Simulation summary

Crystal  Functional  Remark  Mean Born effective charge of aluminum [e]  Mean Born effective charge of hafnium [e]  Mean Born effective charge of nitrogen [e]  Mean Born effective charge of oxygen [e]  Mean Born effective charge of silicon [e]
amorphous Al52Hf38Si10 oxynitride with 50% N  r2SCAN+rVV10  a learned potential made the glass  2.84  4.58  -2.76  -2.31  3.21